r²SCAN-D4//ωB97X-D3(BJ) run on the gas-phase dissociation HfOCl2 → HfCl2 + O (remark: not checked against measurements) finished: bond dissociation energy (BDE) at 0 K = 7.45 eV
harmonic transition-state theory on RPBE//rev-vdW-DF2 run on the reaction Cu(acac)2* → Cu(acac)* + acac* on Al-terminated θ-CuAl2(001) precovered with 2.7 C2H5 per nm², 1.83 nm² cell, acac: acetylacetonate (remark: the surface itself rearranges; a bond is so stretched that an adsorbate may be little more than its pieces; it may split as it lands; the saddle has no imaginary mode on a rigid slab; may be too fast, as any rise to the separated fragments isn't counted) finished: log10 of the forward rate coefficient in s⁻¹ at 200 °C = 11.0, log10 of the forward rate coefficient in s⁻¹ at 300 °C = 11.2, log10 of the forward rate coefficient in s⁻¹ at 400 °C = 11.3
ωB97X-D3(BJ) run on gaseous PFCl⁻, singlet, anion of: chlorofluorophosphorus finished: interatomic distance d(P-F) = 1.678 Å, interatomic distance d(P-Cl) = 2.163 Å, bond angle ∠(Cl–P–F) = 97 °
scalar-relativistic ωB97M-V run on neutral O atom interacting with a neutral P atom in vacuum, lowest state identified, atoms colliding head-on, vs. initial relative kinetic energy (remark: not checked against measurements) finished: distance of closest approach at 1000 eV = 0.3243 Å, distance of closest approach at 3000 eV = 0.194 Å
DFT (r2SCAN) run on a-In-Zn-O (cation ratio In:Zn = 1:2), O atom (neighbours Zn at 1.93 Å (which has 3 O), Zn at 1.96 Å (4 O), Zn at 1.98 Å (4 O), In at 2.35 Å (6 O); 2.64 Å from the defect) at interstitial H (charge 0; as H on metal; nearest metals Zn at 1.8 Å, Zn at 1.8 Å, In at 3.0 Å, In at 3.1 Å and Zn at 3.2 Å) (remark: a learned potential made the glass; the structure isn't a minimum in HSE06; this form is never the stable one in HSE06) finished: one-third of the trace of the ¹⁷O hyperfine tensor = -17.2 MHz, smallest-magnitude principal value of the ¹⁷O hyperfine tensor = -2.0 MHz, ¹⁷O hyperfine principal value (intermediate in magnitude) = -2.3 MHz, ¹⁷O hyperfine tensor eigenvalue of greatest magnitude = -47.3 MHz
HISS + transition-state theory with r²SCAN prefactors run on amorphous InGaZnO4 with an O vacancy, quenched at a rate of 3 K/ps, structure 7, 168 atoms per cell (remark: a learned potential made the glass; not checked against measurements) finished: log10 of the defect diffusion coefficient in cm²/s for charge state +2 at 100 °C = -24.4, log10 of the defect diffusion coefficient in cm²/s for charge state +2 at 200 °C = -19.6, log10 of the defect diffusion coefficient in cm²/s for charge state +2 at 300 °C = -16.4, log10 of the defect diffusion coefficient in cm²/s for charge state +2 at 400 °C = -14.1
RPBE run on 5-atom aluminum cluster on the (111) surface of aluminum, lowest total energy among the structures sampled, no cluster-surface reaction (remark: the same calculation in r2SCAN+rVV10 missed its lab check) finished: binding energy per atom relative to isolated adatoms (positive = bound) = 0.41 eV, energy cost of splitting off one atom as an isolated adatom = 0.58 eV, formation energy per atom with respect to bulk metal = 0.30 eV, per-atom atomization energy of the supported cluster, to free atoms and the bare surface = 2.86 eV, dissociation energy into adsorbed 3-atom and 2-atom clusters = 0.77 eV
PBE0-D3(BJ)//ωB97X-D3(BJ) run on gas-phase dissociation TaCl4(StBu) → TaCl3(StBu) + Cl (remark: not checked against measurements) finished: bond dissociation energy (BDE) at 0 K = 3.47 eV
r²SCAN+rVV10 run on Ru(0001)-p(2×2)-O (θ = 1/4, hcp sites), surface O atom (bonded to 3 Ru, and to Mo of the adsorbate; level with the adsorbate-free surface's top heavy atom) beside intact adsorbed MoOCl4, adsorbed at an areal density of 0.99/nm² (remark: at best metastable, as a reacted form is lower) finished: shortest O–Ru bond length = 2.01 Å, longest O-Ru bond distance = 2.04 Å, O(surface)-Mo(adsorbate) bond distance = 2.06 Å
r²SCAN on HSE06 geometries run on bixbyite In2O3 (space group Ia-3), Cr on In's site, charge +1, spin 1, on the In site with 6 O at a mean 2.19 Å, about C2 symmetry finished: total chromium spin population = 2.03 electrons, total indium spin population = 0.04 electrons, total oxygen spin population = -0.07 electrons
r²SCAN on r²SCAN+rVV10 geometries run on clean Rh(111) surface, S atom (bonded to 2 H, and to 2 Rh of the surface) of intact adsorbed H2S, adsorbed at an areal density of 1.01/nm² (remark: at best metastable, as a reacted form is lower) finished: initial-state Bader charge of S (no core hole) = 0.08 e, Q_Bader of S (final state, incl. core-hole charge) = -0.22 e, screening electrons gained by the adsorbate with the core hole (Bader count, which overstates charge transfer) = 0.84
RPBE//r²SCAN+rVV10 run on Mg-substituted GaN(0001) (one Mg at the closest equivalent top-layer position with no bond to the reaction site, surface otherwise H-covered), reaction CH3* + H* → CH4(g) (recombinative desorption) at two neighbouring top atoms (Ga-CH3 and Ga-H), 0.75 ML H coverage, 1.05 nm² surface cell (remark: not checked against measurements; the surface rearranged as it relaxed) finished: product desorption energy = -0.18 eV
B3LYP-D4/C-PCM with no outer waters run on [MoOF5]2− in water, octahedral, spin multiplicity 2 finished: shortest molybdenum–fluorine bond length = 1.977 Å, maximum Mo–F bond length = 2.040 Å, Mo–oxo bond length = 1.700 Å
PBEsol on HSE06 geometries run on 4H-SiC (space group P63mc, no. 186), O_C-V_C associate, 4H polytype, charge +1, spin 1/2, on the hexagonal site of C and the quasi-cubic site of C, about Cs symmetry, nucleus: Si with 4 C at 1.88 to 1.90 Å, 3.06 Å from the atom with the most spin, mean of 2 alike finished: Voronoi atomic spin population ρ = 0.016 electrons
ωB97M-V//r²SCAN+rVV10 run on chlorinated monoclinic HfO2(-111), with 2.3 terminal Cl and 6.9 bridging Cl per nm², reaction Cl* + BuSH → SBu* + HCl (BuSH = butanethiol), 1.31 nm² cell (remark: not checked against measurements; includes the strain of a crowded layer) finished: reaction energy before product desorption, relative to the separated reactants = 0.17 eV, reaction energy from the separated reactants to the separated products = 0.48 eV, by-product desorption energy = 0.31 eV
rev-vdW-DF2 run on AlN(10-10), with one NH2 on each top Al and one H on each top N, band of the antisymmetric Mo-O stretch of O bonded to Mo (mixed with the twist of NH2 bonded to Al and Mo; one mode per cell) at the reacting site after the step N-H* + MoO2Cl2 → N-MoO2Cl* + HCl, 0.9 nm² cell (remark: the product may have lower forms) finished: average length of the bonds undergoing the stretching vibration = 1.738 Å
r²SCAN+rVV10 run on Ba3Zr2O7 member of the Ruddlesden-Popper homologous series, (001) film at +2% biaxial strain, space group Cmcm (remark: not checked against measurements) finished: average bond length at the Ba sites = 2.909 Å, minimum Ba bond distance d_min = 2.603 Å, CN_eff(Ba) = 9.5, max. Ba displacement from ideal site = 0.04 Å, average bond length at the Zr sites = 2.119 Å, minimum Zr bond distance d_min = 2.070 Å
rev-vdW-DF2 run on (Mn_MoV_Se) pair in suspended monolayer 2H-MoSe2 finished: favoured charge state q for EF in the middle of the gap = 0.00 e
DFT (r2SCAN) run on a Si dangling bond (backed by three Si) with added OH near the interface of HfO2 on Si(001), 0.6 Å into the Si from interface 1, the upper (001) face of Si against HfO2 (remark: one site in one model; this method missed its lab check) finished: O-H bond length, charge state 0 = 0.998 Å, harmonic O-H stretch wavenumber, charge state 0 = 2970 cm^-1, anharmonic O-H stretch wavenumber, charge state 0 = 2546 cm^-1, harmonic ω(O-D) at charge state 0 = 2162 cm^-1, anharmonically corrected O-D stretch wavenumber for charge state 0 = 1941 cm^-1
RPBE//r²SCAN+rVV10 run on H-terminated Ge(110) (one H per surface Ge atom), etch step (*Ge)(*GeH)2GeH + HCl(g) → (*Ge)(*GeH)GeHCl + *GeH2 (HCl breaking the Ge-Ge chain bond), 1.36 nm² supercell (remark: r2SCAN+rVV10 missed its lab check on barriers) finished: Ea (from the adsorbed state) = 1.96 eV, ETS (relative to separated reactants) = 1.99 eV, reverse barrier = 1.02 eV, effective activation energy Ea,eff (greatest rise from any state to any later state) = 1.99 eV
ωB97M-V//ωB97X-D3(BJ) run on the gas-phase dissociation MoMeCl4⁻ → MoMeCl3 + Cl⁻ (remark: not checked against measurements) finished: dissociation energy at 0 K = 2.29 eV
r²SCAN on r²SCAN+rVV10 geometries run on a-Al2O3 (7.2 F/nm²), surface Al atom (bonded to F and 4 O, and to F of the adsorbate; 3.5 Å below the adsorbate-free surface's top heavy atom) beside reacted NF3 (split into NO (with O from the slab, with no bond to the surface) and 3 × F (on Al)), adsorbed at an areal density of 0.90/nm² (remark: one small patch, and a learned potential made the glass; the surface is metastable, as it has a lower form; other products may be lower) finished: initial-state Bader charge of Al (no core hole) = 2.53 e, Q_Bader of Al (final state, incl. core-hole charge) = 3.02 e
RPBE//rev-vdW-DF2 run on carbon-depositing step CH3C(C)C* → CH3CC* + C* on the (111) face of iridium (remark: not checked against measurements) finished: ΔrE for separately adsorbed species = 0.11 eV
DFT-PBEsol run on O-deficient, Co-doped monoclinic Hf0.5Zr0.5O2 (P21/c), 9.38% of cation sites holding Co and 4.69% of O sites empty for charge neutrality, fully relaxed, single Zr15Hf14Co3O61 SQS (remark: not checked against measurements) finished: shortest cell edge in the pseudocubic setting = 5.120 Å, intermediate pseudocubic lattice constant = 5.139 Å, largest pseudocubic lattice parameter = 5.284 Å